First-principles data

ScIrCoGe (space group F-43m, no. 216) / PET-OMat-S (machine-learned potential) / polycrystalline P-wave velocity: 4.685 km s⁻¹ / isotropic aggregate V_S: 2.144 km s⁻¹ / Θ_D (elastic): 294.2 K
K4Ca4AsP3 (space group Pmm2) / PET-OMat-S (machine-learned potential) / atomic volume: 32.3 Å³ per atom
Ta3NbMo2 (space group P4/mmm) / TM / density of states within about 0.4 eV of the Fermi energy: 0.979 states/eV per atom
CaZnCdSeO6 (space group R3, no. 146), lattice fixed to that of CaZnCdTeO6 / DFT-PBEsol (remark: doubtful: a control may not isolate what it is meant to, or may not be quite as described) / strong-absorption edge at α = 10 × 10⁴ cm⁻¹: 2.503 eV
Au3Ni4In2 (space group C2/m, no. 12) / SevenNet-l3i5 (machine-learned potential) / lowest optical phonon frequency at Γ (imaginary shown as negative): 50.33 1/cm
Hf2PdS6 (space group P-1, no. 2) / DFT (LDA) (remark: doubtful) / direction-averaged hole mass m_h (harmonic mean): 1.002 m_0
Zr3Au2In (space group P4/mmm, no. 123), +1% axial strain in the [001] direction / DFT-r2SCAN / a: 3.127 Å / unit cell dimension c: 12.50 Å / volumetric mass density: 10.63 g/cc / average distance from each atom to its closest neighbor: 3.002 Å / shortest center-to-vertex distance in the Au coordination polyhedron: 2.973 Å / longest Au–X distance (X = first-shell neighbor): 3.127 Å
CdZrSi2O7 (space group C2, no. 5) / MS2 / direction-averaged hole mass m_h (harmonic mean): 2.091 m_0
RbKH2I4 (space group I422, no. 97), -1.5% axial strain in the [100] direction / SevenNet-l3i5+D3(BJ) (machine-learned potential) / strain energy per atom: 0.316 meV atom⁻¹ / σ_uniaxial (tensile > 0): -0.196 GPa
BaZrAs2 (space group P63/mmc, no. 194), (10-10) plane strained biaxially by +1% / DFT-r2SCAN / atomic volume: 27.1 Å³ per atom
VPt4Si5 (space group P3m1, no. 156) / DFT-r2SCAN / a: 3.933 Å / unit cell dimension c: 12.02 Å / volumetric mass density: 10.02 g/cc / average distance from each atom to its closest neighbor: 2.449 Å
LiAg2SbSe4 (space group I-4, no. 82) / evGW0@r2SCAN / theoretical VBM–CBM gap: 1.27 eV
ScInS2 (space group R3m, no. 160), at 3 GPa / DFT-PBEsol / atomic volume: 20.4 Å³ per atom
CrAgNi2 (space group F222) / DFT-PBEsol / volumetric mass density: 9.202 g/cc / average distance from each atom to its closest neighbor: 2.570 Å / a: 5.140 Å / lattice parameter b: 5.148 Å / unit cell dimension c: 7.563 Å / ⟨d⟩ from the Ag site to its 12 NNs: 2.606 Å
beta-MnO2, (001) plane strained biaxially by +1.5% / DFT-HSE06 / a: 4.434 Å / unit cell dimension c: 2.831 Å / volumetric mass density: 5.186 g/cc / average distance from each atom to its closest neighbor: 1.869 Å / shortest center-to-vertex distance in the Mn coordination polyhedron: 1.869 Å / longest Mn–X distance (X = first-shell neighbor): 1.915 Å; vs expt.: unstrained MnO2 (pyrolusite, P42/mnm): density = 5.026 g/cm³ (given as specific gravity); unstrained MnO2 (β, rutile type, P42/mnm): a = 4.396, c = 2.871 Å
SrCaTi2O6 (space group Pmn21, no. 31) / DFT-r2SCAN / atomic volume: 11.6 Å³ per atom